compound  symmetry  case  functional  remark  result  experiment
SnGeSi2S8  Pmmm, orthorhombic  -  DFT (PBEsol)  -  average DOS within approximately ±0.4 eV of the Fermi level 0.170 states/eV per atom  -
SnTe  P63/mmc, hexagonal  -  optB88-vdW  -  computed bandgap 0.00 eV  SnTe (NaCl type, Fm-3m): band gap 0.3 eV
ZrTa4C5  C2/m, monoclinic  -  DFT (PBEsol)  -  cell volume per atom 11.2 Å³ per atom  -
hexagonal InGaO3  -  -  DFT-LDA  -  lowest optical phonon frequency at Γ (imaginary shown as negative) 86.69 cm-1  -
GdCo2Ga3  Cmcm, orthorhombic  -  PBE+U  -  formation energy per atom -0.44 eV atom⁻¹  -
CsCl-type LaTe  -  -  r2SCAN+D3(BJ)  doubtful: it includes the strain energy of another functional's geometry  ΔE relative to the B1 phase 137.6 meV/atom  -
Ge3Si  P3m1  -  DFT (PBE)  -  cell parameter a 4.011 angstrom; c 13.18 angstrom; density 4.448 g/cm³; average nearest-neighbor distance ⟨dNN⟩ 2.453 angstrom  -
BaPbZr2O6  P4/mmm, tetragonal  -  PBE0@PBE  -  computed bandgap 5.35 eV  -
InBN2  P3m1, trigonal  -  PW91  -  mh* (harmonic average over directions) 0.346 m_e  -
FeNi2Ge  P4/mmm, tetragonal  (001)-plane biaxial strain: +2%, cell clamped out of plane  r2SCAN meta-GGA  not the ground state  average DOS within approximately ±0.2 eV of the Fermi level 0.658 states/eV per atom; mean carrier speed at the Fermi energy 3.879 10⁵ m/s; spin polarization around the Fermi energy -30.63 %; largest single-site spin moment (m_max) 2.897 μB  -
TiPt2PdSi4  Pm, monoclinic  (001) plane strained biaxially by -1.5%  DFT-LDA  -  cell volume per atom 14.5 Å³ per atom  -
elpasolite Cs2NaYF6  Fm-3m, cubic  -  PET-OMat-S (machine-learned potential)  -  isotropic aggregate VP 3.552 km s⁻¹; S-wave velocity of the polycrystalline material 1.982 km s⁻¹; elastic Debye temperature θD 244.5 K  -